Computed values

Crystal, Symmetry, Method, Remark, Result
MgLa₂SiO₆, R-3, DFT-PBEsol, doubtful: two programs disagree under PBEsol, polycrystalline shear modulus in the Voigt-Reuss-Hill approximation 70.25 GPa; Hill-averaged Young's modulus 186.0 GPa; stiffness matrix element C12 153.1 GPa; isotropic Poisson ratio (VRH) 0.324; longitudinal wave velocity of the polycrystalline aggregate 6.465 km/s; isotropic aggregate VS 3.299 km/s
lanthanum scandium lutetium oxide (La₂ScLuO₆), Pm, MACE-MPA-0 (machine-learned potential), -, polycrystalline shear modulus in the Voigt-Reuss-Hill approximation 40.14 GPa; Hill-averaged Young's modulus 104.1 GPa; isotropic Poisson ratio (VRH) 0.296; longitudinal wave velocity of the polycrystalline aggregate 4.826 km/s; isotropic aggregate VS 2.596 km/s; θD from elastic constants 338.6 K
rubidium thallium scandium telluride (RbTlSc₂Te₄), P-6m2, SevenNet-0 (machine-learned potential), -, polycrystalline shear modulus in the Voigt-Reuss-Hill approximation 11.90 GPa; Hill-averaged Young's modulus 31.09 GPa; stiffness matrix element C11 41.58 GPa; stiffness matrix element C12 17.37 GPa; stiffness matrix element C13 19.46 GPa; stiffness matrix element C33 45.41 GPa
Nb6MoOs, Pmmm, MACE-MPA-0 (machine-learned potential), -, polycrystalline shear modulus in the Voigt-Reuss-Hill approximation 63.40 GPa; Hill-averaged Young's modulus 175.1 GPa; isotropic Poisson ratio (VRH) 0.381; longitudinal wave velocity of the polycrystalline aggregate 5.710 km/s; isotropic aggregate VS 2.503 km/s; θD from elastic constants 325.3 K
IrRhNi₄Al₆ intermetallic, I4mm, PET-OMat-S (machine-learned potential), -, polycrystalline shear modulus in the Voigt-Reuss-Hill approximation 59.91 GPa; Hill-averaged Young's modulus 161.0 GPa; stiffness matrix element C11 288.6 GPa; stiffness matrix element C12 66.77 GPa; stiffness matrix element C13 157.7 GPa; stiffness matrix element C33 206.9 GPa
W₂Ru₂Cu₃Ni intermetallic, Cm, MACE-MPA-0 (machine-learned potential), -, polycrystalline shear modulus in the Voigt-Reuss-Hill approximation 85.69 GPa; Hill-averaged Young's modulus 230.5 GPa; maximum phonon frequency at Γ (simulation cell) 243.7 cm⁻¹; ΔE vs. Fmmm order -5.103 meV per atom; isotropic Poisson ratio (VRH) 0.345; longitudinal wave velocity of the polycrystalline aggregate 5.316 km/s
Ba₂VO₃H, Immm, PET-OMat-S (machine-learned potential), -, polycrystalline shear modulus in the Voigt-Reuss-Hill approximation 49.06 GPa; Hill-averaged Young's modulus 124.7 GPa; isotropic Poisson ratio (VRH) 0.271; longitudinal wave velocity of the polycrystalline aggregate 5.246 km/s; isotropic aggregate VS 2.941 km/s; θD from elastic constants 389.4 K
MoRh₂Al₅ intermetallic, Cm, PET-OMAD-S (machine-learned potential), -, polycrystalline shear modulus in the Voigt-Reuss-Hill approximation 62.98 GPa; Hill-averaged Young's modulus 166.2 GPa; isotropic Poisson ratio (VRH) 0.320; longitudinal wave velocity of the polycrystalline aggregate 6.136 km/s; isotropic aggregate VS 3.159 km/s; θD from elastic constants 433.3 K